DFT results

formula; theory; remark; adsorption energy at the step's foot, from the free atom (negative if bound) [eV]
a single Ti adatom at an A step (with a square microfacet) of Hf(0001); RPBE; "the same calculation in r2SCAN+rVV10 missed its lab check on metal adatoms; the slab's magnetism may be an artefact"; -4.406
isolated W adatom at the B-type step (triangular microfacet) on Ru(0001); DFT (PBEsol); "the same calculation in r2SCAN+rVV10 missed its lab check on metal adatoms; the adatom is metastable, as it's lower once it enters or rearranges the surface"; -8.264
single adatom of Nb at a step of type A (square microfacet) on Ag(111); RPBE; "the same calculation in r2SCAN+rVV10 missed its lab check on metal adatoms; the adatom is metastable, as it's lower once it enters or rearranges the surface"; -2.976
a single Rh adatom at a B step (with a triangular microfacet) of Pd(111); DFT (PBEsol); "the same calculation in r2SCAN+rVV10 missed its lab check on metal adatoms; the adatom is metastable, as it's lower once it enters or rearranges the surface; the program warned about an electronic state"; -5.342